Calculated properties

HfPtPd2, (100)-oriented film, about 10 Å thick ({110} on the underlying tetragonal axes), with Ag for the outermost Pd / DFT (PBEsol) / N(E) within ~0.2 eV of EF: 0.518 states/eV per atom
TaRh2Zn(100) (I4/mmm), 10.2 Å film / WC / N(E) within ~0.2 eV of EF: 0.727 states/eV per atom
La8Ir3 (R-3), (0001) surface, 8.1 Å film / mTASK / N(E) within ~0.2 eV of EF: 0.495 states/eV per atom
rock-salt neptunium monoantimonide(001), 9.2 Å film / r2SCAN meta-GGA / N(E) within ~0.2 eV of EF: 0.939 states/eV per atom / spin polarisation in the vicinity of the Fermi level: 98.55 % / largest on-site spin moment: 3.816 μB
CaPtAl2, (11-20)-oriented film, about 9 Å thick (on the ordered crystal's own axes), with Mg for the outermost Al / HSE06 hybrid DFT / N(E) within ~0.2 eV of EF: 0.444 states/eV per atom
TiGa2, (001) film, about 12 Å thick / DFT-LDA / N(E) within ~0.2 eV of EF: 0.416 states/eV per atom
Pd5Te (C2/m), (010) surface, 11.9 Å film / r2SCAN+SOC / N(E) within ~0.2 eV of EF: 0.598 states/eV per atom
CoAu2AgIn (P3m1), (11-20) surface, 6.5 Å film / HISS / N(E) within ~0.2 eV of EF: 0.289 states/eV per atom / spin polarisation in the vicinity of the Fermi level: -0.94 % / largest on-site spin moment: 2.007 μB
Rh5Co (P-3m1) / AM05 / N(E) within ~0.2 eV of EF: 1.330 states/eV per atom / spin polarisation in the vicinity of the Fermi level: -7.30 % / largest on-site spin moment: 1.713 μB
Ta8Ni(110) (I4/mmm), 6.7 Å film / r2SCAN+rVV10 / N(E) within ~0.2 eV of EF: 1.227 states/eV per atom
Fe3Sn, (10-10)-oriented film, about 9 Å thick, with Ga for the outermost Sn / HSE06 hybrid DFT / N(E) within ~0.2 eV of EF: 0.247 states/eV per atom / spin polarisation in the vicinity of the Fermi level: -6.86 % / largest on-site spin moment: 3.084 μB
TaW3N4 (P-6m2) / HSE06 hybrid DFT / N(E) within ~0.2 eV of EF: 0.371 states/eV per atom
Ti6Ta2Mo(11-20) (P-3), 3.9 Å film / r2SCAN+SOC / N(E) within ~0.2 eV of EF: 1.221 states/eV per atom
BaSr2Au6, (10-10)-oriented film, about 7 Å thick ({11-20} on the underlying hexagonal axes), with Cu for the outermost Au / HSE06 hybrid DFT / N(E) within ~0.2 eV of EF: 0.237 states/eV per atom
Nb5Sn(100) (Cmmm), 4.6 Å film / HSE06 hybrid DFT / N(E) within ~0.2 eV of EF: 0.547 states/eV per atom
Hf2ZrRhAu2Al3 (Amm2) / DFT-LDA / N(E) within ~0.2 eV of EF: 0.529 states/eV per atom
VFe2Pd6(010) (Fmmm), 11.2 Å film / r2SCAN meta-GGA (remark: doubtful) / N(E) within ~0.2 eV of EF: 0.692 states/eV per atom / spin polarisation in the vicinity of the Fermi level: -59.32 % / largest on-site spin moment: 3.341 μB
IrRh(010) (Pmmn), 11.4 Å film / r2SCAN+SOC / N(E) within ~0.2 eV of EF: 1.127 states/eV per atom
TiNbVIr (F-43m) / HSE12s / N(E) within ~0.2 eV of EF: 0.641 states/eV per atom / mean magnitude of the group velocity on the Fermi surface: 4.491 10⁵ m/s
VNiGa(10-10) (P6_3/mmc), 10.7 Å film / HSE03 / N(E) within ~0.2 eV of EF: 0.716 states/eV per atom
SnAs (P63/mmc), (10-10) surface, 10.3 Å film / HISS (remark: doubtful) / N(E) within ~0.2 eV of EF: 0.330 states/eV per atom
Ni2GaP (P21/c), (001) surface, 7.8 Å film / DFT-LDA / N(E) within ~0.2 eV of EF: 0.550 states/eV per atom
MgFeIr2 (Fm-3m) / DFT (PBEsol) / N(E) within ~0.2 eV of EF: 0.499 states/eV per atom / mean magnitude of the group velocity on the Fermi surface: 4.091 10⁵ m/s / spin polarisation in the vicinity of the Fermi level: 70.21 % / polycrystalline shear modulus in the Voigt-Reuss-Hill approximation: 100.8 GPa / aggregate Young's modulus Y (VRH): 261.6 GPa / elastic stiffness constant C11: 303.1 GPa
Mg3Au4Zn (P4/mmm) / vdW-DF2 / N(E) within ~0.2 eV of EF: 0.263 states/eV per atom
AgCu9 (P4/mmm) / DFT (PBEsol) / N(E) within ~0.2 eV of EF: 0.296 states/eV per atom / polycrystalline shear modulus in the Voigt-Reuss-Hill approximation: 54.71 GPa / aggregate Young's modulus Y (VRH): 147.4 GPa / elastic stiffness constant C11: 261.5 GPa / elastic stiffness constant C12: 84.39 GPa / elastic stiffness constant C13: 141.2 GPa
CaNiSi2(11-20) (P6_3/mmc), 7.7 Å film / r2SCAN meta-GGA / N(E) within ~0.2 eV of EF: 0.390 states/eV per atom
Au2AgZn(11-20) (R-3m), 8.6 Å film / HSE06 hybrid DFT (remark: doubtful) / N(E) within ~0.2 eV of EF: 0.207 states/eV per atom
Zr2In(11-20) (P6_3/mmc), 10.0 Å film / r2SCAN meta-GGA / N(E) within ~0.2 eV of EF: 1.142 states/eV per atom
CuInSn (R-3m) / MS0 / N(E) within ~0.2 eV of EF: 0.364 states/eV per atom
Ti2Ru(100) (I4/mmm), 7.6 Å film / HSE06 hybrid DFT / N(E) within ~0.2 eV of EF: 0.458 states/eV per atom
Zr4MnRh3(110) (P4/mmm), 6.8 Å film / r2SCAN+rVV10 (remark: doubtful) / N(E) within ~0.2 eV of EF: 0.722 states/eV per atom
Ti3Fe2Pd, (110)-oriented film, about 8 Å thick (on the ordered crystal's own axes), with Ru for the outermost Fe / AM05 / N(E) within ~0.2 eV of EF: 0.881 states/eV per atom